First-principles data

LC-ωPBE-D3(BJ)/SMD//B3LYP-D4 predicts that the aqueous cleavage of the Si-O bond of Si(OH)F2-OH by two HF (3 further explicit waters, etchant at 1 mol/L, its parts already together, associative path) (remark: this method missed its lab check; in ωB97M-V/SMD it lies below a neighboring minimum, so is no barrier from that side) has a ΔG of TS2 vs. separated reactants (H transfer, 25 °C) of 8.4 kJ/mol.
ωB97M-V/C-PCM//B3LYP-D4 gives the aqueous ScCl$_{2}$(H$_{2}$O)-NHSc(OH)$_{2}$(H$_{2}$O) + HF + H$_{3}$O⁺ reaction (Sc–N cleavage, ScN cluster model) (3 further explicit waters, etchant at 1 mol/L, its parts already together, a path on which the metal first binds the new group) (remark: this method missed its lab check; no saddle was found, so a constrained structure stands in for it; a structure keeps a stray imaginary mode; includes the metal's uptake of water; the metal may hold too few waters; forms with a further bridge, which can be much lower, were left out) a ΔG of TS2 vs. separated reactants (Sc–N cleavage, 25 °C) of -162.7 kJ/mol.
ωB97M-V/SMD//B3LYP-D4 predicts that Al–N bond cleavage in Al(OH)$_{2}$(H$_{2}$O)-NHAl(OH)$_{2}$(H$_{2}$O) (AlN cluster model) by acetic acid in aqueous solution (3 further explicit waters, etchant at 1 mol/L, a path on which the metal first binds the new group) (remark: this method missed its lab check; no saddle was found, so a constrained structure stands in for it; includes the metal's uptake of water; the metal may hold too few waters; forms with a further bridge, which can be much lower, were left out) has a ΔG of TS2 vs. separated reactants (Al–N cleavage, 25 °C) of 19.0 kJ/mol.
r2SCAN-D4/SMD//B3LYP-D4 predicts that the ethylenediamine-assisted reaction Si(OSiH$_{3}$)$_{3}$-OH + H2O (aq, Si-O cleavage, SiO$_{2}$ cluster model) (3 further explicit waters, etchant at 1 mol/L, associative path) (remark: this method missed its lab check; in ωB97M-V/SMD it lies below a neighboring minimum, so is no barrier from that side) has a ΔG of TS2 vs. separated reactants (H transfer, 25 °C) of 25.9 kJ/mol.
LC-ωPBE-D3(BJ)/SMD//B3LYP-D4 gives the aqueous cleavage of the Si-O bond of Si(CF3)(OH)2-OSiH3 (a cluster model of a low-k film or a silane's monolayer) by HF with H3O⁺ (3 further explicit waters, etchant at 1 mol/L, its parts already together, associative path) (remark: this method missed its lab check; in ωB97M-V/SMD it lies below a neighboring minimum, so is no barrier from that side) a ΔG of TS2 vs. separated reactants (H transfer, 25 °C) of 25.8 kJ/mol.
LC-ωPBE-D3(BJ)/SMD//B3LYP-D4 predicts that the cleavage of the B–O bond in the borosilicate glass model cluster B(OH)$_{2}$–OSi(OH)$_{3}$ by aqueous H$_{3}$PO$_{4}$ in the presence of H$_{3}$O⁺ (3 further explicit waters, etchant at 1 mol/L, its parts already together, associative path) (remark: this method missed its lab check; in ωB97M-V/SMD it lies below a neighboring minimum, so is no barrier from that side) has a ΔG of TS2 vs. separated reactants (H transfer, 25 °C) of 55.5 kJ/mol and a Gibbs free energy of TS3 (B-O bond cleavage) relative to the separated reactants at 25 °C of 60.5 kJ/mol.
r2SCAN-D4/SMD//B3LYP-D4 predicts that the aqueous cleavage of the Si-Si bond of Si(OH)-Si at a corner of a ten-atom cage cut from silicon and capped with H, as on a (111) face (a cluster model of silicon) by HF2⁻ with NH4⁺ (3 further explicit waters, etchant at 1 mol/L, its parts already together, associative path) (remark: this method missed its lab check; no saddle was found, so a constrained structure stands in for it) has a ΔG(TS2) vs. separated reactants (Si-Si breaks, H transfer, 25 °C) of 72.3 kJ/mol.
LC-ωPBE-D3(BJ)/SMD//B3LYP-D4 gives the attack of HF(aq) that breaks the Si–N bond of SiF$_{3}$-NHSiH$_{3}$ (a cluster representing silicon nitride) (2 further explicit waters, etchant at 1 mol/L, associative path) (remark: this method missed its lab check; in ωB97M-V/SMD it lies below a neighboring minimum, so is no barrier from that side) a ΔG of TS2 vs. separated reactants (H transfer, 25 °C) of 8.1 kJ/mol.
r2SCAN-D4/SMD//B3LYP-D4 gives the aqueous cleavage of the Al-N bond of Al(OH)2(H2O)-NHAl(OH)2(H2O) (a cluster model of AlN) by oxalic acid (3 further explicit waters, etchant at 1 mol/L, a path on which the metal first binds the new group) (remark: this method missed its lab check; no saddle was found, so a constrained structure stands in for it; includes the metal's uptake of water; the metal may hold too few waters; forms with a further bridge, which can be much lower, were left out) a G$_{rel}$(TS2) at 25 °C (Al–O bond making, isolated reactants = 0) of -36.0 kJ/mol.
r2SCAN-D4/SMD//B3LYP-D4 predicts that Si-O bond breaking by HF$_{2}$⁻(aq) in SiO$_{2}$ modeled as a Si(OH)$_{2}$F-OSiH$_{3}$ cluster (6 further explicit waters, etchant at 1 mol/L, associative path) (remark: this method missed its lab check; in ωB97M-V/SMD it lies below a neighboring minimum, so is no barrier from that side) has a ΔG of TS2 vs. separated reactants (H transfer, 25 °C) of 22.9 kJ/mol.
PBE0-D3(BJ)/SMD//B3LYP-D4 gives neutral Ge–O bond hydrolysis in Ge(OH)$_{3}$–OGe(OH)$_{3}$ (GeO$_{2}$ cluster model) in water (6 further explicit waters, in pure water, associative path) (remark: this method missed its lab check; in ωB97M-V/SMD it lies below a neighboring minimum, so is no barrier from that side) a ΔG of TS2 vs. separated reactants (H transfer, 25 °C) of 22.4 kJ/mol and a G$_{rel}$ of the 3rd TS (H transfer, T = 25 °C, zero at separated reactants) of 23.3 kJ/mol.
r2SCAN-D4/SMD//B3LYP-D4 predicts that the splitting of the silicon–bromine bond of Si(SiH$_{3}$)$_{3}$–Br (a cluster mimicking silicon etched with a halogen) by HF$_{2}$⁻ in water (4 further explicit waters, etchant at 1 mol/L, associative path) (remark: this method missed its lab check; no saddle was found, so a constrained structure stands in for it) has a ΔG of TS2 vs. separated reactants (Si–Br cleavage, 25 °C) of -5.9 kJ/mol.
r2SCAN-D4/SMD//B3LYP-D4 predicts that Si–Si bond cleavage in the silicon cluster model SiH$_{3}$-SiH$_{3}$ by NH$_{3}$ in water (3 further explicit waters, etchant at 1 mol/L, direct path with no adduct) (remark: this method missed its lab check; no saddle was found, so a constrained structure stands in for it) has a G$_{rel}$(TS2) at 25 °C (Si–O bond making, isolated reactants = 0) of 145.2 kJ/mol.
ωB97M-V/C-PCM//B3LYP-D4 gives the aqueous oxidation of the Si-P bond of SiH2(OH)-PH2 (a cluster model of phosphorus-doped silicon) by H2O2 (3 further explicit waters, etchant at 1 mol/L, multistep oxidation) (remark: this method missed its lab check; in ωB97M-V/SMD it lies below a neighboring minimum, so is no barrier from that side) a ΔG(TS2, 2 H transfers) vs. separated reactants at 25 °C of 82.6 kJ/mol.
DLPNO-CCSD(T)/CBS//B3LYP-D4 plus ωB97M-V/SMD solvation gives the aqueous cleavage of the Si-Cl bond of SiH(SiH3)2-Cl (a cluster model of silicon after a halogen's etch) by F⁻ (3 further explicit waters, etchant at 1 mol/L, associative path) (remark: this method missed its lab check; no saddle was found, so a constrained structure stands in for it) a ΔG of TS2 vs. separated reactants (Si–Cl cleavage, 25 °C) of -25.6 kJ/mol.
PBE0-D3(BJ)/SMD//B3LYP-D4 predicts that the aqueous cleavage of the Si-O bond of Si(OH)-O at a corner of the cube Si8O12, whose other corners bear H (a cluster model of SiO2) by acid hydrolysis with H3O⁺ (3 further explicit waters, etchant at 1 mol/L, associative path) (remark: this method missed its lab check; in ωB97M-V/SMD it lies below a neighboring minimum, so is no barrier from that side; probably too high, as the hydronium must stay beside the bond) has a ΔG(TS2, 2 H transfers) vs. separated reactants at 25 °C of 96.6 kJ/mol.